Calculated properties

We ran PET-OMAD-S+D3(BJ) (machine-learned potential) on Ga5As4Sb (Cm, No. 8) and found that its Debye characteristic temperature from elastic data is 296.8 K.